Computed values

GGA-PBEsol gives a HfTa2Nb2C5(100) slab (space group C2/m) (slab thickness = 10.6 Å) a calculated band gap of 0.00 eV.